DFT results

* substitutional Co on an W site at the coincidence interface between tetragonal WSi2(110) and Si-terminated cubic 3C-SiC(111), one solute atom per 0.71 nm², matched at 4:9 surface cells, rotated by 0.2°, SiC strained by -1.7% and -2.5%: PBEsol (remark: the same calculation in r2SCAN missed its lab check; an idealized interface, with no sites tried inside the SiC) Rice-Wang change in work of separation per solute atom, solute on the WSi2 fracture surface (negative if embrittling) -0.81 eV
* pristine TiN(100), B atom (bonded to 3 H, and to N and 2 Ti of the surface) of intact adsorbed BH3, coverage 0.86 per nm²: r2SCAN+rVV10 minimum B–H bond length 1.22 Å, d_max(B–H) 1.27 Å, adsorbate–surface B–N bond length 1.54 Å, adsorbate–surface B–Ti bond length 2.51 Å, perpendicular height above the outermost heavy atom of the adsorbate-free substrate 1.5 Å
* hexafluoroacetylacetone (enol) adsorbed on fluorinated bixbyite In2O3(111), with 3.4 bridging F per nm², coverage 0.56 per nm², intact: r2SCAN+rVV10 (remark: at best metastable, as a reacted form is lower in r2SCAN+rVV10; a bond of the surface opens) Bader net charge on the adsorbed molecule or its fragments -0.04 e, adsorption-induced vacuum level shift 0.24 eV
* bare Al(111), ordered monolayer of the phosphonic acid C8H19O3P (R-PO(OH)2 → RPO3H* + ½ H2, R = octyl), 3.63 molecules per nm², 1 per cell: rev-vdW-DF2 (remark: not checked against measurements; a thicker slab binds a little more weakly) reaction energy per molecule relative to the uncoated surface and gas-phase molecules (negative = favorable) -3.10 eV, area-normalized reaction energy with respect to the uncoated substrate and the vapor (negative values favorable) -11.2 eV/nm²
* tantalum(III) nitride (P-6m2, hexagonal), unsupported Ø 1.56 nm nanowire with [2-1-10] axial orientation, made, 52 atoms per repeat, as Ta26N26: PBEsol on rescaled r2SCAN geometries maximum atomic magnetic moment 0.30 μ_B, minimum local magnetic moment (negative if antiparallel to the largest) -0.02 μ_B, net total of the atom-resolved magnetic moments (52-atom cell) 0.99 μ_B
* zinc-blende indium monophosphide (F-43m, cubic), antisite P on the In sublattice next to a Si atom occupying an In lattice site, in its lowest form at each charge: r²SCAN lowest principal elastic dipole moment at charge +1 and EF = Ev (positive sign: defect expands the lattice) -17.3 eV, intermediate principal double-force moment of the defect (elastic dipole, positive = expansive), charge +1, Fermi level at the top of the valence band -16.1 eV, largest principal value of the elastic dipole tensor in charge state +1 with the Fermi level at the VBM (positive for lattice expansion) 1.5 eV
* Al,F-codoped polar orthorhombic Hf0.5Zr0.5O2 (Pca2₁) with Al on 6.25% of cation sites and F on 3.12% of anion sites, stress-free, one quasi-random Hf15Zr15Al2O62F2 cell, uniform polarization reversal through the tetragonal structure: r2SCAN+rVV10 (remark: not checked against measurements; the tetragonal structure is distorted) ΔEsw (switching barrier) 58.8 meV per formula unit, energy difference between the reversed and initial states at fixed dopant positions 24.4 meV per formula unit, ½ΔP on switching, c-axis component 47.5 μC/cm2
* a-InGaZnO (In:Ga:Zn = 2:1:3), O atom (bonded to 2 In and 2 Zn; 3.43 Å from the defect) at an O vacancy (charge 0; the missing O was bonded to 3 In and 1 Zn; nearest metals Zn at 1.9 Å, In at 1.9 Å, In at 2.1 Å, In at 2.3 Å and Ga at 3.3 Å): r²SCAN (remark: not checked against measurements; a learned potential made the glass; with the core hole its sign may differ) initial-state ΔBE(O 1s) vs. the O mean in the defect-free film 0.06 eV, O 1s BE shift (initial state only, same atom, defective minus pristine) -0.01 eV